Simulation summary

formula; space group; method; calculated band gap [eV]
half-Heusler LuNiBi; F-43m; HSE06; 0.21